First-principles data

| Compound | Space group | Functional | Density of electronic states g(E) within roughly 0.2 eV on either side of the Fermi level [states/eV per atom] | DOS spin polarization near E<sub>F</sub> [%] | Largest atomic spin magnetic moment [μ_B] |
|---|---|---|---|---|---|
| TiCoGe | P-62m | MS2 | 0.533 | -5.75 | 0.918 |